Simulation summary

Sn₆SiGeO₁₆ (Immm, #71) / MACE-MPA-0 (machine-learned potential) / E_f -1.89 eV per atom
TiIrSi2 (Pmc21) / PBEsol / density of states N(E) averaged over approximately EF ± 0.2 eV 0.612 states/eV per atom